First-principles data

r2SCAN gives zinc germanium diarsenide (ZnGeAs$_{2}$) (space group P$\bar{4}$m2, tetragonal) a formation energy of -0.2 eV/atom. When ZnGeAs2 (I-42d) is measured, the formation enthalpy is -73.2 kJ/mol. rSCAN predicts that In$_{3}$PAsN (space group Pm, monoclinic) (remark: doubtful: it includes the strain energy of another functional's geometry) has a formation energy of -0.1 eV/atom. PBE gives titanium(IV) oxide (TiO$_{2}$) (space group P3$_{1}$21, trigonal) a formation energy of -3.0 eV/atom. Measurements on TiO2 (TiO2 type) find a formation enthalpy of -945 kJ/mol, or -3.26 eV/atom. MACE-MPA-0 (machine-learned potential) gives TiHf$_{2}$Ba$_{3}$O$_{9}$ (space group P$\bar{3}$m1, trigonal) a formation energy of -3.4 eV/atom. PBE+D3(BJ) gives PtTaSe$_{4}$ (space group C2/m, monoclinic) a formation energy of -0.4 eV/atom. PBE predicts that Cd₃SSeTe (space group P3m1) has a formation energy of -0.5 eV/atom. PBEsol gives AlNbO4 (space group P-4m2) a formation energy of -2.7 eV/atom. r2SCAN predicts that VLi$_{2}$Se$_{2}$ (space group P$\bar{4}$m2, tetragonal) (remark: doubtful: it includes the strain energy of another functional's geometry) has a formation energy of -1.1 eV/atom.